Simulation summary

In₂GeTe [I-42d, tetragonal] | HSE06 | calculated band gap 0.40 eV